| compound | space group | case | functional | remark | result | experiment |
|---|---|---|---|---|---|---|
| orthorhombic ZrTi₃Ge₄Si₄ | C222, No. 21 | - | r2SCAN | - | E_f -0.44 eV per atom | - |
| Pd | Fm-3m | neutral Pd vacancy, 27-atom cell, from the pure elements | PBE | - | formation energy 1.33 eV | Pd (fcc, Fm-3m): vacancy formation energy 1.85 eV |
| monoclinic ZnCuSi₂O₆ | Cm, No. 8 | - | PBEsol | doubtful: the cell and its end members may not have kept one structure | mixing energy relative to ZnSiO₃ and CuSiO₃ in the Cm structure 13.81 meV per atom | - |
| monoclinic BeZnSTe | Cm, No. 8 | (010) face, 7.7 Å slab | HSE06@PBE | - | ionization potential (IP) 6.23 eV | - |
| AlGaNP | R3m | neutral Al-on-P antisite, 28-atom cell, from the pure elements | PBE+D3(BJ) | doubtful: it includes the strain energy of another functional's geometry | formation energy 2.34 eV | - |
| elpasolite K₂NaAlF₆ | - | (110) face, 5.7 Å slab | r2SCAN | - | γ_surf 0.58 J/m2 | - |
| MgS | - | (001) slab, t ≈ 10 Å, outermost Mg atoms replaced with Sn | HSE06@PBE | - | calculated minimum direct band gap 1.314 eV | - |
| trigonal Ti₂NbAlC₂ | P3m1, No. 156 | neutral Nb-on-Ti antisite defect (Nb_Ti) (site 4 of 4), 48-atom simulation cell | r2SCAN | doubtful: the average over energy may be far from the value at the Fermi level itself, and can even change the other way | average DOS within approximately ±0.4 eV of the Fermi level 0.322 states/eV per atom | - |
| trigonal Ta₂Mo₂CN₃ | P3m1, No. 156 | neutral vacant N site (Va_N) (site 1 of 3), 32-atom simulation cell | PBEsol | - | average DOS within approximately ±0.4 eV of the Fermi level 0.417 states/eV per atom | - |
| WMoSTe3 | Cm | sheet, 2 layers | PBE+D3(BJ) | doubtful | CBM depth below vacuum 4.33 eV | - |
| orthorhombic TiCoSi | Pnma, No. 62 | - | RPBE | doubtful: it includes the strain energy of another functional's geometry | E_f -0.77 eV per atom | - |
| ThCr2Si2-type LaCo₂P₂ | - | (101) face, 3.5 Å slab | PBEsol | - | average nearest-neighbor distance 2.295 angstrom; z_max − z_min of the slab's atomic positions 2.361 angstrom; min. internuclear distance 2.132 angstrom | - |
| PbSnOF2 | Pmmn | - | SevenNet-0 (machine-learned potential) | - | mean atomic volume 19.2 Å3/atom | - |
| orthorhombic InGaAlP₃ | Imm2, No. 44 | (010) face, 8.0 Å slab | PBEsol | - | ionization potential (IP) 5.38 eV | - |
| Sb4Se3Te3 | C2/m | - | PBE | doubtful: it includes the strain energy of another functional's geometry | E_f -0.16 eV per atom | - |
| Nb6InPb | Pm-3 | - | MS2 | doubtful: it includes the strain energy of another functional's geometry | mixing energy relative to Nb₃Pb and Nb₃In in the Pm3̄n structure 2.300 meV per atom | - |
| monoclinic Bi₂InSbTe₆ | Cm, No. 8 | 2D sheet, layer count 2 | LDA | doubtful | electron effective mass m* 0.33 m₀ | - |
| ScAlO3 | R-3c | - | AM05 | - | directional harmonic mean hole mass ⟨1/m_h*⟩⁻¹ 0.893 m₀ | - |
| orthorhombic Ag₂Se | Cmcm, No. 63 | (100) face, 6.8 Å slab | LAK | - | CBM depth below vacuum 3.99 eV | - |
| orthorhombic YHO₂ | Pmn2₁, No. 31 | - | PBE | - | calculated E_gap 4.84 eV | - |
| α-quartz GeO₂ | - | (0001) face, 5.8 Å slab | LDA | - | ionization potential (IP) 8.49 eV | - |
| orthorhombic Pt₂GeSi | Pmn2₁, No. 31 | (100) face, 5.5 Å slab | PET-OMat-S (machine-learned potential) | - | γ_surf 1.18 J/m2 | - |
| L12 AuTi₃ | - | (111) face, 13.9 Å slab | PBEsol | - | average DOS within approximately ±0.2 eV of the Fermi level 1.609 states/eV per atom | - |
| 4H-ZnS | - | Zn-site In (In_Zn) (site 1 of 2), 6.25% In substitution | PBEsol | - | calculated widest gap in the density of states around E_F 1.528 eV; calculated energy gap between occupied and unoccupied states 0.000 eV | undoped ZnS (4H, P63mc): band gap 3.85 eV |
| tetragonal TiNbRuAl₂ | I4mm, No. 107 | (110) face, 8.7 Å slab | LDA | - | average DOS within approximately ±0.2 eV of the Fermi level 0.685 states/eV per atom | - |
| cubic CoAl₃ | Pm3̄m, No. 221 | (111) face, 10.9 Å slab | PBE | - | average DOS within approximately ±0.2 eV of the Fermi level 0.475 states/eV per atom | - |
| HfZr2Se5Te | Cm | sheet, 2 layers | PBE+D3(BJ) | - | average nearest-neighbor distance 2.690 angstrom; out-of-plane distance between the outermost atoms 9.689 angstrom; average interlayer spacing 6.214 angstrom | - |
| orthorhombic ThP₂ | Pnma, No. 62 | - | r2SCAN | - | mean atomic volume 22.1 Å3/atom | - |
| SnGe3Se3Te | Pm | neutral Te vacancy, 32-atom cell, from the pure elements | PET-OMAD-S (machine-learned potential) | doubtful: it includes the strain energy of another functional's geometry | formation energy 2.18 eV | - |
| tetragonal SrHfO₃ | P4/mbm, No. 127 | - | r2SCAN | - | mean atomic volume 13.7 Å3/atom | - |
| Zr₂CS MAX phase | P6₃/mmc, No. 194 | (112̄0) face, 3.4 Å slab | r2SCAN+rVV10 | - | E_vac − E_F 4.01 eV | - |
| rhombohedral CoSnO₃ | R3̄, No. 148 | - | r2SCAN+rVV10 | - | max. atomic spin moment m_s 2.568 μ_B | - |